Relaxed structures from a DFT study of these cases:
- Si on Ga's site with added H near the interface of pseudomorphic Al0.25Ga0.75N on GaN(0001)
- Si on Ga's site near the interface of pseudomorphic Al0.25Ga0.75N on GaN(0001)

They can include metastable forms and reference structures, such as a clean host or a free molecule. Learned potentials proposed many of the starting structures, and made any amorphous part.

A periodic cell (Al20Ga139N160Si, net moment 1 μB), relaxed in r2SCAN:
320
Lattice="12.7344 0 0 0 11.0283 0 0 0 25.7721" pbc="T T T"
N 3.183 1.839 0.667
N 6.365 1.84 0.714
N 9.55 1.838 0.668
N 12.733 1.841 0.713
N 1.589 4.595 0.716
N 4.775 4.595 0.714
N 7.956 4.595 0.712
N 11.144 4.595 0.714
N -0.001 7.352 0.668
N 3.182 7.354 0.713
N 6.365 7.353 0.668
N 9.551 7.355 0.714
N 1.592 10.109 0.714
N 4.773 10.11 0.713
N 7.96 10.108 0.714
N 11.139 10.11 0.713
Ga 1.596 0.924 1.333
Ga 4.769 0.922 1.339
Ga 7.963 0.922 1.337
Ga 11.137 0.922 1.339
Ga 3.183 3.67 1.338
Ga 6.366 3.677 1.348
Ga 9.55 3.671 1.336
Ga 12.733 3.676 1.35
Ga 1.586 6.437 1.339
Ga 4.779 6.437 1.338
Ga 7.953 6.437 1.336
Ga 11.147 6.437 1.338
Ga 3.184 9.19 1.345
Ga 6.366 9.185 1.338
Ga 12.732 9.184 1.333
Ga 9.55 9.191 1.35
N 1.593 0.922 3.293
N 4.771 0.919 3.3
N 7.96 0.92 3.295
N 11.142 0.919 3.3
N -0.001 3.674 3.305
N 3.183 3.672 3.298
N 6.365 3.677 3.302
N 9.551 3.675 3.294
N 1.589 6.436 3.3
N 4.774 6.435 3.298
N 7.956 6.435 3.293
N 11.146 6.435 3.298
N 3.184 9.19 3.3
N 6.365 9.19 3.298
N 9.551 9.192 3.306
N 12.732 9.188 3.293
Ga 0.001 1.836 3.933
Ga 3.181 1.837 3.936
Ga 6.367 1.839 3.928
Ga 9.549 1.84 3.932
Ga 1.592 4.595 3.929
Ga 4.773 4.596 3.931
Ga 7.959 4.596 3.929
Ga 11.141 4.596 3.931
Ga -0.001 7.355 3.937
Ga 3.183 7.354 3.933
Ga 6.367 7.352 3.933
Ga 9.549 7.351 3.929
Ga 1.59 10.11 3.91
Ga 4.774 10.109 3.933
Ga 7.957 10.111 3.931
Ga 11.144 10.109 3.933
N 0.008 1.83 5.902
N 3.174 1.831 5.904
N 6.365 1.839 5.887
N 9.551 1.839 5.889
N 1.591 4.596 5.888
N 4.769 4.596 5.891
N 7.958 4.596 5.886
N 11.146 4.596 5.891
N 0.002 7.364 5.904
N 3.18 7.363 5.902
N 6.365 7.352 5.89
N 9.551 7.351 5.888
N 1.59 10.11 5.868
N 4.765 10.106 5.903
N 7.958 10.108 5.892
N 11.152 10.106 5.903
Ga 1.59 0.899 6.516
Ga 4.779 0.921 6.521
Ga 7.957 0.92 6.522
Ga 11.138 0.921 6.521
Ga 0.002 3.674 6.522
Ga 3.18 3.675 6.522
Ga 6.366 3.679 6.522
Ga 9.55 3.679 6.522
Ga 1.591 6.429 6.521
Ga 4.774 6.435 6.522
Ga 7.958 6.433 6.522
Ga 11.141 6.435 6.522
Ga 0.016 9.201 6.517
Ga 3.166 9.2 6.516
Ga 6.365 9.188 6.522
Ga 9.551 9.187 6.522
N 1.591 0.761 8.53
N 4.776 0.919 8.477
N 7.958 0.92 8.478
N 11.142 0.919 8.477
N 0.013 3.649 8.482
N 3.17 3.65 8.48
N 6.362 3.684 8.48
N 9.555 3.684 8.478
N 1.591 6.427 8.477
N 7.959 6.44 8.479
N 4.754 6.451 8.481
N 11.162 6.451 8.481
N 6.344 9.192 8.481
N 9.573 9.191 8.483
N 0.135 9.268 8.53
N 3.048 9.268 8.532
Ga 3.192 1.819 9.122
Ga 6.37 1.844 9.117
Ga 9.546 1.845 9.115
Ga 12.724 1.817 9.125
Ga 1.592 4.586 9.122
Ga 4.764 4.596 9.116
Ga 7.96 4.601 9.117
Ga 11.15 4.596 9.116
Ga 9.553 7.35 9.12
Ga 0.02 7.352 9.123
Ga 3.162 7.351 9.125
Ga 6.364 7.351 9.118
Si 1.59 10.109 9.116
Ga 4.769 10.126 9.124
Ga 7.957 10.111 9.115
Ga 11.151 10.126 9.125
N 1.589 10.11 10.906
N -0.001 1.831 11.07
N 3.182 1.834 11.065
N 6.365 1.837 11.071
N 9.55 1.84 11.066
N 1.593 4.595 11.073
N 4.768 4.597 11.069
N 7.96 4.598 11.072
N 11.142 4.597 11.07
N 9.551 7.349 11.073
N 0.002 7.354 11.065
N 3.179 7.351 11.07
N 6.364 7.352 11.068
N 4.774 10.113 11.069
N 7.955 10.111 11.069
N 11.146 10.113 11.07
Ga 1.592 0.926 11.692
Ga 4.779 0.923 11.717
Ga 7.959 0.921 11.713
Ga 11.133 0.923 11.717
Ga 3.183 3.676 11.715
Ga 6.366 3.679 11.701
Ga 9.549 3.677 11.713
Ga 12.733 3.677 11.704
Ga 1.589 6.429 11.718
Ga 4.778 6.433 11.713
Ga 7.956 6.434 11.714
Ga 11.141 6.432 11.713
Ga 3.189 9.187 11.68
Ga 6.369 9.186 11.713
Ga 9.546 9.188 11.702
Ga 12.727 9.185 11.691
N 1.622 0.924 13.644
N 0 3.674 13.646
N 6.365 3.678 13.647
N 0.01 9.16 13.644
N 3.171 9.197 13.619
N 9.551 9.191 13.645
N 4.744 0.937 13.669
N 7.989 0.938 13.67
N 11.11 0.937 13.67
N 3.181 3.638 13.67
N 9.551 3.642 13.671
N 1.56 6.45 13.67
N 4.803 6.453 13.669
N 7.927 6.452 13.672
N 11.175 6.453 13.669
N 6.364 9.155 13.669
Ga 0 1.836 14.284
Al 3.182 1.835 14.27
Ga 6.368 1.841 14.29
Al 9.549 1.84 14.277
Ga 1.59 4.593 14.291
Ga 4.774 4.595 14.29
Ga 7.957 4.596 14.29
Ga 11.142 4.595 14.29
Al 0.001 7.354 14.27
Ga 3.181 7.356 14.283
Al 6.366 7.353 14.276
Ga 9.55 7.353 14.289
Ga 1.591 10.109 14.292
Ga 4.771 10.109 14.283
Ga 7.958 10.111 14.289
Ga 11.143 10.109 14.284
N 3.179 1.837 16.162
N 9.55 1.839 16.169
N 0.001 1.873 16.238
N 6.365 1.874 16.244
N 1.559 4.579 16.243
N 4.804 4.578 16.244
N 7.926 4.577 16.245
N 11.173 4.578 16.244
N -0.001 7.357 16.162
N 3.182 7.392 16.237
N 6.365 7.353 16.168
N 9.55 7.389 16.243
N 1.622 10.092 16.24
N 4.74 10.09 16.237
N 7.989 10.092 16.243
N 11.113 10.091 16.238
Ga 4.766 0.922 16.846
Ga 7.964 0.923 16.85
Ga 11.136 0.923 16.847
Al -0.001 3.676 16.844
Ga 3.182 3.668 16.848
Al 6.365 3.677 16.846
Ga 1.584 6.439 16.846
Ga 4.779 6.438 16.848
Ga 7.951 6.437 16.85
Ga 11.148 6.438 16.848
Al 3.182 9.191 16.846
Ga 6.365 9.184 16.848
Al 9.55 9.191 16.844
Ga 1.597 0.923 16.851
Ga 9.55 3.67 16.85
Ga 12.732 9.184 16.851
N -0.001 3.676 18.734
N 6.365 3.677 18.736
N 3.182 9.191 18.735
N 9.55 9.191 18.734
N 1.624 0.938 18.805
N 4.74 0.938 18.802
N 7.991 0.939 18.805
N 11.109 0.939 18.803
N 3.182 3.638 18.804
N 9.55 3.639 18.805
N 1.557 6.454 18.802
N 4.806 6.454 18.804
N 7.925 6.453 18.805
N 11.175 6.454 18.804
N -0.001 9.153 18.805
N 6.365 9.153 18.803
Al 3.183 1.839 19.41
Ga 6.365 1.845 19.41
Al 9.55 1.839 19.409
Ga 12.733 1.845 19.411
Ga 1.585 4.592 19.409
Ga 4.779 4.593 19.41
Ga 7.952 4.593 19.411
Ga 11.148 4.593 19.41
Al -0.001 7.353 19.41
Ga 3.182 7.36 19.411
Al 6.366 7.353 19.409
Ga 9.55 7.36 19.41
Ga 1.597 10.107 19.412
Ga 4.768 10.107 19.411
Ga 7.963 10.107 19.41
Ga 11.135 10.107 19.411
N 3.182 1.839 21.298
N 9.55 1.839 21.297
N -0.001 7.353 21.298
N 6.366 7.353 21.297
N -0.001 1.877 21.368
N 6.366 1.877 21.367
N 1.558 4.577 21.367
N 4.807 4.577 21.367
N 7.925 4.577 21.368
N 11.175 4.577 21.367
N 3.182 7.391 21.368
N 9.55 7.391 21.367
N 1.623 10.091 21.369
N 4.741 10.091 21.368
N 7.991 10.091 21.367
N 11.108 10.091 21.368
Ga 1.597 0.924 21.973
Ga 4.768 0.923 21.973
Ga 7.964 0.923 21.973
Ga 11.135 0.924 21.973
Al -0.001 3.677 21.973
Ga 3.182 3.67 21.973
Al 6.366 3.677 21.973
Ga 9.55 3.669 21.972
Ga 1.584 6.437 21.973
Ga 4.781 6.438 21.973
Ga 7.951 6.438 21.972
Ga 11.148 6.438 21.973
Al 3.182 9.191 21.974
Ga 6.366 9.183 21.972
Al 9.549 9.191 21.973
Ga 12.733 9.183 21.973
N 1.625 0.94 23.93
N 4.739 0.94 23.929
N 7.993 0.94 23.929
N 11.107 0.94 23.929
N 3.182 3.637 23.929
N 9.55 3.636 23.929
N -0.001 3.677 23.866
N 6.366 3.677 23.866
N 1.556 6.454 23.929
N 4.809 6.454 23.929
N 7.923 6.454 23.929
N 11.176 6.454 23.929
N 3.183 9.191 23.866
N 6.366 9.151 23.929
N 9.55 9.191 23.866
N 12.733 9.15 23.93
Al 3.183 1.839 24.54
Ga 6.366 1.843 24.532
Al 9.55 1.839 24.541
Ga 12.733 1.843 24.531
Ga 1.587 4.594 24.533
Ga 4.778 4.594 24.532
Ga 7.954 4.594 24.531
Ga 11.145 4.594 24.532
Al -0.001 7.352 24.54
Ga 3.183 7.357 24.532
Al 6.366 7.353 24.541
Ga 9.55 7.357 24.532
Ga 1.595 10.108 24.532
Ga 4.771 10.108 24.531
Ga 7.962 10.107 24.532
Ga 11.137 10.108 24.532

A periodic cell (Al20Ga139N160Si, charge +1), relaxed in r2SCAN:
320
Lattice="12.7344 0 0 0 11.0283 0 0 0 25.7721" pbc="T T T"
N 3.183 1.838 0.673
N 6.365 1.84 0.719
N 9.55 1.838 0.673
N 12.732 1.84 0.718
N 1.589 4.594 0.721
N 4.775 4.595 0.718
N 7.956 4.594 0.716
N 11.144 4.595 0.718
N -0.001 7.352 0.673
N 3.182 7.354 0.718
N 6.365 7.353 0.673
N 9.55 7.354 0.718
N 1.592 10.108 0.718
N 4.773 10.109 0.718
N 7.96 10.108 0.719
N 11.139 10.109 0.718
Ga 1.596 0.924 1.334
Ga 4.769 0.922 1.34
Ga 7.963 0.922 1.338
Ga 11.137 0.922 1.34
Ga 3.183 3.67 1.339
Ga 6.366 3.676 1.349
Ga 9.55 3.671 1.337
Ga 1.586 6.437 1.34
Ga 4.779 6.436 1.339
Ga 7.953 6.436 1.337
Ga 11.147 6.436 1.339
Ga 3.184 9.19 1.346
Ga 6.366 9.185 1.339
Ga 12.732 9.184 1.334
Ga 12.733 3.676 1.351
Ga 9.55 9.191 1.351
N 1.593 0.921 3.297
N 4.77 0.919 3.305
N 7.96 0.92 3.299
N 11.142 0.919 3.305
N -0.001 3.673 3.31
N 3.182 3.671 3.302
N 6.365 3.677 3.305
N 9.55 3.675 3.298
N 1.589 6.436 3.305
N 4.774 6.435 3.302
N 7.956 6.435 3.297
N 11.146 6.435 3.302
N 3.184 9.189 3.304
N 6.364 9.189 3.302
N 9.551 9.191 3.31
N 12.732 9.187 3.297
Ga 0.001 1.835 3.933
Ga 3.18 1.836 3.936
Ga 6.367 1.838 3.928
Ga 9.549 1.839 3.932
Ga 1.592 4.595 3.929
Ga 4.773 4.595 3.931
Ga 7.959 4.596 3.928
Ga 11.141 4.595 3.931
Ga 3.183 7.354 3.933
Ga 6.367 7.351 3.933
Ga 9.549 7.35 3.929
Ga 12.733 7.355 3.937
Ga 1.59 10.11 3.91
Ga 4.774 10.108 3.933
Ga 7.957 10.11 3.931
Ga 11.144 10.108 3.933
N 0.008 1.83 5.905
N 3.174 1.83 5.907
N 6.365 1.838 5.889
N 9.551 1.839 5.891
N 1.591 4.596 5.89
N 4.769 4.596 5.893
N 7.958 4.596 5.888
N 11.146 4.596 5.893
N 0.002 7.364 5.907
N 3.18 7.363 5.905
N 6.365 7.351 5.892
N 9.551 7.351 5.89
N 1.591 10.109 5.871
N 4.765 10.105 5.905
N 7.958 10.108 5.894
N 11.152 10.105 5.905
Ga 1.59 0.899 6.516
Ga 4.779 0.921 6.52
Ga 7.957 0.92 6.521
Ga 11.138 0.921 6.52
Ga 0.002 3.674 6.521
Ga 3.18 3.675 6.521
Ga 6.366 3.679 6.521
Ga 9.55 3.679 6.521
Ga 1.591 6.429 6.52
Ga 4.774 6.435 6.521
Ga 7.958 6.432 6.521
Ga 11.141 6.435 6.521
Ga 0.015 9.2 6.516
Ga 3.166 9.2 6.515
Ga 6.365 9.188 6.521
Ga 9.551 9.187 6.521
N 1.591 0.761 8.529
N 4.775 0.919 8.476
N 7.957 0.92 8.477
N 11.141 0.919 8.476
N 0.012 3.649 8.482
N 3.169 3.65 8.479
N 6.361 3.684 8.48
N 9.555 3.684 8.477
N 1.591 6.426 8.477
N 7.958 6.44 8.478
N 4.754 6.451 8.48
N 11.162 6.45 8.48
N 6.344 9.192 8.48
N 9.572 9.191 8.482
N 0.134 9.267 8.53
N 3.048 9.267 8.532
Ga 3.193 1.819 9.122
Ga 6.37 1.844 9.116
Ga 9.546 1.845 9.114
Ga 12.723 1.817 9.124
Ga 1.592 4.585 9.121
Ga 4.764 4.595 9.115
Ga 7.959 4.601 9.116
Ga 11.15 4.595 9.115
Ga 3.162 7.35 9.125
Ga 9.553 7.35 9.119
Ga 0.02 7.351 9.123
Ga 6.363 7.351 9.117
Si 1.59 10.109 9.116
Ga 4.769 10.127 9.124
Ga 7.957 10.111 9.114
Ga 11.15 10.126 9.124
N 1.589 10.11 10.905
N -0.001 1.831 11.067
N 3.182 1.834 11.062
N 6.366 1.837 11.068
N 9.55 1.839 11.063
N 1.593 4.595 11.07
N 4.768 4.597 11.066
N 7.96 4.597 11.069
N 11.143 4.596 11.066
N 9.551 7.349 11.07
N 0.003 7.354 11.062
N 3.179 7.351 11.067
N 6.365 7.352 11.065
N 4.774 10.112 11.066
N 7.956 10.11 11.066
N 11.147 10.112 11.067
Ga 1.592 0.926 11.692
Ga 4.779 0.923 11.716
Ga 7.959 0.921 11.712
Ga 11.134 0.923 11.717
Ga 3.183 3.676 11.714
Ga 6.367 3.678 11.701
Ga 9.549 3.676 11.712
Ga 12.733 3.677 11.703
Ga 1.589 6.428 11.718
Ga 4.778 6.432 11.713
Ga 7.956 6.433 11.714
Ga 11.141 6.432 11.713
Ga 3.189 9.187 11.68
Ga 6.369 9.186 11.712
Ga 9.546 9.188 11.701
Ga 12.727 9.185 11.691
N 1.622 0.924 13.64
N 0 3.673 13.643
N 6.365 3.677 13.643
N 0.01 9.16 13.64
N 3.171 9.197 13.616
N 9.551 9.191 13.642
N 4.744 0.937 13.665
N 7.989 0.938 13.666
N 11.11 0.937 13.666
N 3.181 3.638 13.666
N 9.55 3.641 13.667
N 1.56 6.449 13.666
N 4.803 6.453 13.666
N 7.927 6.452 13.668
N 11.175 6.452 13.665
N 6.364 9.155 13.665
Ga 0 1.836 14.284
Al 3.182 1.835 14.27
Ga 6.367 1.84 14.29
Al 9.548 1.84 14.277
Ga 1.59 4.593 14.291
Ga 4.774 4.595 14.29
Ga 7.957 4.596 14.29
Ga 11.142 4.595 14.29
Al 0.001 7.354 14.27
Ga 3.181 7.355 14.283
Al 6.366 7.352 14.276
Ga 9.55 7.352 14.29
Ga 1.591 10.109 14.292
Ga 4.771 10.109 14.283
Ga 7.958 10.11 14.29
Ga 11.143 10.109 14.284
N 3.179 1.836 16.16
N 9.55 1.838 16.166
N 0.002 1.872 16.235
N 6.365 1.874 16.241
N 1.56 4.578 16.241
N 4.804 4.577 16.241
N 7.927 4.577 16.242
N 11.173 4.578 16.241
N -0.001 7.356 16.16
N 3.182 7.392 16.234
N 6.366 7.352 16.166
N 9.55 7.388 16.241
N 1.621 10.092 16.238
N 4.74 10.09 16.234
N 7.988 10.091 16.24
N 11.113 10.09 16.235
Ga 4.766 0.922 16.848
Ga 11.136 0.922 16.848
Al -0.001 3.676 16.845
Ga 3.182 3.668 16.849
Al 6.365 3.676 16.846
Ga 1.584 6.439 16.848
Ga 4.779 6.438 16.849
Ga 11.149 6.438 16.849
Al 3.182 9.19 16.847
Ga 6.365 9.183 16.849
Al 9.55 9.19 16.844
Ga 1.597 0.923 16.852
Ga 7.964 0.923 16.851
Ga 9.55 3.669 16.851
Ga 7.951 6.437 16.851
Ga 12.732 9.183 16.852
N 6.365 3.676 18.736
N 12.733 3.675 18.734
N 3.182 9.191 18.735
N 9.55 9.191 18.734
N 1.623 0.938 18.804
N 4.74 0.938 18.802
N 7.99 0.938 18.805
N 11.109 0.938 18.802
N 3.182 3.637 18.803
N 9.55 3.638 18.805
N 1.557 6.453 18.802
N 4.806 6.453 18.803
N 7.925 6.453 18.805
N 11.175 6.453 18.803
N -0.001 9.152 18.804
N 6.365 9.153 18.803
Al 3.183 1.838 19.411
Ga 6.365 1.845 19.412
Al 9.55 1.838 19.41
Ga 12.733 1.845 19.413
Ga 1.585 4.592 19.411
Ga 4.779 4.592 19.412
Ga 7.952 4.592 19.413
Ga 11.147 4.592 19.412
Al -0.001 7.352 19.411
Ga 3.182 7.359 19.413
Al 6.365 7.353 19.41
Ga 9.55 7.359 19.412
Ga 1.596 10.106 19.414
Ga 4.768 10.106 19.413
Ga 7.963 10.106 19.412
Ga 11.135 10.106 19.413
N 3.183 1.838 21.3
N 9.55 1.838 21.299
N -0.001 7.352 21.3
N 6.366 7.352 21.299
N -0.001 1.876 21.37
N 6.366 1.876 21.369
N 1.558 4.576 21.369
N 4.807 4.576 21.369
N 7.925 4.576 21.37
N 11.175 4.576 21.369
N 3.182 7.39 21.37
N 9.55 7.39 21.369
N 1.623 10.091 21.37
N 4.741 10.09 21.369
N 7.991 10.09 21.369
N 11.109 10.09 21.37
Ga 1.597 0.923 21.975
Ga 4.768 0.923 21.974
Ga 7.964 0.923 21.974
Ga 11.135 0.923 21.975
Al -0.001 3.676 21.975
Ga 3.182 3.669 21.974
Al 6.366 3.676 21.975
Ga 9.55 3.668 21.974
Ga 1.584 6.437 21.974
Ga 4.781 6.437 21.974
Ga 7.951 6.437 21.974
Ga 11.148 6.437 21.974
Al 3.183 9.19 21.976
Ga 6.366 9.183 21.974
Al 9.549 9.19 21.975
Ga 12.733 9.182 21.975
N 1.625 0.939 23.933
N 4.739 0.939 23.933
N 7.993 0.939 23.933
N 11.107 0.939 23.933
N 3.182 3.636 23.933
N 9.55 3.636 23.933
N -0.001 3.676 23.87
N 6.365 3.676 23.869
N 1.556 6.453 23.933
N 4.809 6.453 23.933
N 7.923 6.454 23.933
N 11.176 6.453 23.933
N 12.733 9.15 23.933
N 3.183 9.19 23.87
N 6.366 9.15 23.933
N 9.55 9.19 23.869
Al 3.183 1.838 24.542
Ga 6.366 1.842 24.534
Al 9.55 1.838 24.543
Ga 12.733 1.843 24.533
Ga 1.587 4.593 24.535
Ga 4.778 4.593 24.533
Ga 7.954 4.593 24.532
Ga 11.145 4.593 24.533
Al -0.001 7.352 24.542
Ga 3.183 7.356 24.533
Al 6.366 7.352 24.543
Ga 9.55 7.356 24.534
Ga 1.595 10.107 24.533
Ga 4.771 10.107 24.533
Ga 7.962 10.107 24.534
Ga 11.137 10.107 24.533

A periodic cell (Al20Ga139N160Si, charge +1), relaxed in HSE06:
320
Lattice="12.7344 0 0 0 11.0283 0 0 0 25.7721" pbc="T T T"
N 3.183 1.838 0.672
N 6.365 1.84 0.717
N 9.551 1.837 0.673
N 12.733 1.84 0.716
N 1.589 4.594 0.719
N 4.776 4.594 0.717
N 7.956 4.594 0.715
N 11.144 4.594 0.717
N -0.001 7.351 0.672
N 3.182 7.353 0.717
N 6.365 7.352 0.673
N 9.551 7.354 0.717
N 1.593 10.108 0.717
N 4.773 10.108 0.717
N 7.96 10.107 0.717
N 11.139 10.108 0.717
Ga 1.595 0.923 1.331
Ga 4.769 0.921 1.336
Ga 7.963 0.921 1.334
Ga 11.137 0.921 1.337
Ga 3.183 3.67 1.336
Ga 6.366 3.676 1.347
Ga 9.55 3.671 1.334
Ga 12.733 3.675 1.349
Ga 1.586 6.436 1.337
Ga 4.779 6.436 1.336
Ga 7.953 6.436 1.334
Ga 11.147 6.436 1.336
Ga 3.184 9.189 1.344
Ga 6.366 9.185 1.336
Ga 9.55 9.19 1.349
Ga 12.732 9.184 1.331
N 1.593 0.921 3.296
N 4.77 0.918 3.303
N 7.96 0.919 3.297
N 11.142 0.918 3.303
N -0.001 3.673 3.309
N 3.182 3.671 3.301
N 6.365 3.677 3.305
N 9.55 3.675 3.297
N 1.589 6.436 3.304
N 4.774 6.435 3.301
N 7.956 6.435 3.296
N 11.146 6.435 3.301
N 3.184 9.189 3.304
N 6.364 9.189 3.301
N 9.551 9.191 3.309
N 12.732 9.187 3.296
Ga 0.001 1.835 3.93
Ga 3.18 1.836 3.934
Ga 6.367 1.838 3.926
Ga 9.549 1.839 3.929
Ga 1.592 4.595 3.926
Ga 4.773 4.595 3.928
Ga 7.959 4.596 3.926
Ga 11.141 4.595 3.928
Ga -0.001 7.354 3.934
Ga 3.183 7.353 3.93
Ga 6.367 7.351 3.93
Ga 9.549 7.35 3.927
Ga 1.59 10.109 3.907
Ga 4.774 10.108 3.931
Ga 7.957 10.11 3.929
Ga 11.144 10.108 3.931
N 0.009 1.829 5.904
N 3.173 1.829 5.906
N 6.365 1.838 5.888
N 9.551 1.839 5.89
N 1.591 4.595 5.889
N 4.769 4.596 5.893
N 7.958 4.595 5.888
N 11.146 4.596 5.893
N 0.002 7.364 5.906
N 3.18 7.363 5.904
N 6.365 7.351 5.891
N 9.551 7.351 5.89
N 1.591 10.109 5.87
N 4.764 10.105 5.904
N 7.958 10.108 5.893
N 11.153 10.105 5.905
Ga 1.59 0.897 6.513
Ga 4.779 0.92 6.518
Ga 7.958 0.92 6.519
Ga 11.138 0.92 6.518
Ga 0.002 3.674 6.519
Ga 3.18 3.674 6.519
Ga 6.366 3.678 6.519
Ga 9.55 3.679 6.519
Ga 1.591 6.429 6.518
Ga 4.774 6.435 6.52
Ga 7.958 6.432 6.519
Ga 11.142 6.435 6.52
Ga 0.017 9.201 6.513
Ga 3.165 9.2 6.512
Ga 6.365 9.187 6.52
Ga 9.551 9.187 6.519
N 1.591 0.76 8.529
N 4.775 0.918 8.475
N 7.958 0.92 8.476
N 11.141 0.918 8.476
N 0.012 3.648 8.481
N 3.17 3.649 8.479
N 6.361 3.684 8.479
N 9.555 3.684 8.477
N 1.591 6.426 8.476
N 7.958 6.44 8.477
N 4.753 6.451 8.48
N 11.162 6.451 8.48
N 6.343 9.192 8.48
N 9.573 9.192 8.482
N 0.135 9.267 8.529
N 3.047 9.267 8.531
Ga 3.193 1.817 9.12
Ga 6.37 1.843 9.114
Ga 9.546 1.845 9.112
Ga 12.723 1.816 9.123
Ga 1.592 4.585 9.119
Ga 4.764 4.595 9.113
Ga 7.959 4.6 9.115
Ga 11.15 4.595 9.113
Ga 3.16 7.35 9.124
Ga 9.553 7.349 9.118
Ga 0.021 7.351 9.121
Ga 6.363 7.351 9.115
Si 1.59 10.108 9.114
Ga 4.768 10.127 9.123
Ga 7.957 10.111 9.113
Ga 11.151 10.127 9.123
N 1.589 10.109 10.902
N -0.001 1.83 11.067
N 3.183 1.833 11.061
N 6.366 1.836 11.068
N 9.55 1.839 11.062
N 1.593 4.594 11.07
N 4.768 4.596 11.066
N 7.96 4.597 11.068
N 11.143 4.596 11.066
N 9.552 7.349 11.069
N 0.003 7.353 11.061
N 3.179 7.35 11.067
N 6.365 7.352 11.064
N 4.774 10.112 11.066
N 7.956 10.11 11.066
N 11.147 10.112 11.066
Ga 1.593 0.926 11.689
Ga 4.779 0.923 11.716
Ga 7.96 0.921 11.711
Ga 11.133 0.923 11.716
Ga 3.183 3.675 11.713
Ga 6.367 3.678 11.699
Ga 9.549 3.676 11.711
Ga 12.733 3.677 11.702
Ga 1.589 6.428 11.717
Ga 4.779 6.432 11.712
Ga 7.956 6.433 11.713
Ga 11.141 6.432 11.712
Ga 3.19 9.186 11.677
Ga 6.37 9.185 11.711
Ga 9.547 9.188 11.7
Ga 12.727 9.184 11.689
N 1.621 0.923 13.639
N 0 3.673 13.642
N 6.365 3.677 13.643
N 0.01 9.161 13.638
N 3.171 9.197 13.614
N 9.551 9.191 13.642
N 4.745 0.936 13.665
N 7.988 0.937 13.666
N 11.111 0.936 13.666
N 3.181 3.638 13.666
N 9.551 3.642 13.667
N 1.561 6.449 13.666
N 4.802 6.452 13.665
N 7.928 6.451 13.668
N 11.174 6.452 13.665
N 6.364 9.156 13.665
Ga 0 1.837 14.284
Al 3.182 1.835 14.268
Ga 6.367 1.841 14.29
Al 9.549 1.84 14.276
Ga 1.589 4.592 14.291
Ga 4.775 4.594 14.29
Ga 7.956 4.595 14.29
Ga 11.144 4.594 14.29
Al 0.001 7.354 14.268
Ga 3.181 7.357 14.283
Al 6.366 7.352 14.275
Ga 9.55 7.354 14.29
Ga 1.592 10.108 14.292
Ga 4.77 10.108 14.283
Ga 7.959 10.109 14.29
Ga 11.142 10.108 14.284
N 3.179 1.836 16.16
N 9.55 1.838 16.167
N 0.002 1.871 16.235
N 6.365 1.873 16.241
N 1.56 4.578 16.241
N 4.803 4.578 16.241
N 7.927 4.577 16.242
N 11.173 4.578 16.241
N -0.001 7.356 16.16
N 3.182 7.391 16.234
N 6.366 7.352 16.166
N 9.55 7.387 16.241
N 1.621 10.092 16.237
N 4.74 10.09 16.234
N 7.988 10.092 16.241
N 11.114 10.09 16.235
Ga 4.765 0.922 16.847
Ga 11.135 0.923 16.848
Al -0.001 3.675 16.844
Ga 3.182 3.666 16.849
Al 6.365 3.676 16.846
Ga 1.583 6.439 16.847
Ga 4.781 6.438 16.848
Ga 11.15 6.438 16.848
Al 3.182 9.19 16.846
Ga 6.365 9.181 16.848
Al 9.55 9.19 16.844
Ga 1.598 0.923 16.852
Ga 7.965 0.923 16.85
Ga 9.55 3.668 16.851
Ga 7.95 6.437 16.85
Ga 12.733 9.181 16.852
N -0.001 3.675 18.734
N 6.365 3.676 18.736
N 3.182 9.19 18.735
N 9.55 9.191 18.734
N 1.623 0.937 18.804
N 4.741 0.937 18.802
N 7.99 0.938 18.804
N 11.11 0.937 18.802
N 3.182 3.638 18.803
N 9.55 3.639 18.805
N 1.558 6.452 18.801
N 4.805 6.452 18.803
N 7.925 6.452 18.804
N 11.175 6.452 18.803
N -0.001 9.153 18.804
N 6.365 9.153 18.803
Al 3.183 1.838 19.41
Ga 6.365 1.846 19.411
Al 9.55 1.838 19.41
Ga 12.733 1.846 19.412
Ga 1.584 4.591 19.41
Ga 4.78 4.591 19.411
Ga 7.951 4.591 19.412
Ga 11.149 4.591 19.411
Al -0.001 7.352 19.41
Ga 3.182 7.36 19.412
Al 6.366 7.352 19.409
Ga 9.55 7.36 19.411
Ga 1.597 10.105 19.413
Ga 4.767 10.105 19.412
Ga 7.965 10.105 19.411
Ga 11.134 10.105 19.412
N 3.183 1.838 21.3
N 9.55 1.838 21.299
N -0.001 7.352 21.3
N 6.366 7.352 21.299
N -0.001 1.875 21.369
N 6.366 1.875 21.369
N 1.558 4.576 21.368
N 4.806 4.577 21.369
N 7.926 4.576 21.369
N 11.174 4.577 21.369
N 3.182 7.389 21.369
N 9.55 7.389 21.369
N 1.623 10.091 21.37
N 4.742 10.09 21.369
N 7.99 10.09 21.369
N 11.109 10.09 21.369
Ga 1.598 0.923 21.974
Ga 4.767 0.923 21.973
Ga 7.965 0.923 21.973
Ga 11.134 0.923 21.973
Al -0.001 3.676 21.974
Ga 3.182 3.667 21.973
Al 6.366 3.676 21.974
Ga 9.55 3.667 21.973
Ga 1.583 6.437 21.973
Ga 4.782 6.437 21.973
Ga 7.95 6.438 21.973
Ga 11.149 6.437 21.973
Al 3.183 9.19 21.975
Ga 6.366 9.181 21.973
Al 9.549 9.19 21.974
Ga 12.733 9.181 21.973
N 1.625 0.939 23.932
N 4.74 0.939 23.931
N 7.992 0.939 23.932
N 11.107 0.938 23.931
N 3.182 3.637 23.932
N 9.55 3.636 23.931
N -0.001 3.676 23.869
N 6.365 3.676 23.869
N 1.556 6.452 23.932
N 4.808 6.453 23.931
N 7.924 6.453 23.932
N 11.176 6.453 23.931
N 3.182 9.19 23.87
N 6.366 9.151 23.931
N 9.549 9.19 23.869
N 12.733 9.15 23.932
Al 3.183 1.838 24.541
Ga 6.366 1.843 24.531
Al 9.55 1.838 24.541
Ga 12.733 1.843 24.531
Ga 1.586 4.592 24.533
Ga 4.778 4.593 24.531
Ga 7.954 4.592 24.53
Ga 11.146 4.593 24.531
Al -0.001 7.351 24.541
Ga 3.183 7.356 24.531
Al 6.366 7.352 24.541
Ga 9.55 7.357 24.531
Ga 1.595 10.106 24.531
Ga 4.771 10.107 24.531
Ga 7.962 10.106 24.531
Ga 11.137 10.107 24.531
